tetragonal TiVAs (P4/nmm, No. 129), (1 0 0) facet, 8.9 Å film
functional: r²SCAN
calculated band gap: 0.00 eV

tetragonal Au3Cu (I4/mmm, No. 139), (1 0 0) facet, 7.9 Å film
functional: HSE12s
vacuum work function: 4.63 eV